We ran r2SCAN on In1 S2 Te1 in #166 and found that its bulk modulus is 62 GPa.

We ran r2SCAN+rVV10 on RhAsS in P213 and found that its bulk modulus is 161 GPa.

When B4 Nb1 Ni11 O20 in #26 is calculated with r2SCAN+U, the bulk modulus is 182 GPa.

We ran r2SCAN on K2 O7 Si2 Sr2 in #162 and found that its bulk modulus is 91 GPa.

When Ba3 Zn4 in #63 is calculated with r2SCAN, the bulk modulus is 21 GPa.

We ran r2SCAN+D4 on Cl1 Ge1 in #166 and found that its bulk modulus is 18 GPa.

We ran r2SCAN on Hf1 N1 Ti1 in #31 and found that its bulk modulus is 202 GPa.

We ran r2SCAN+U on columbite CoNb₂O₆ and found that its bulk modulus is 161 GPa.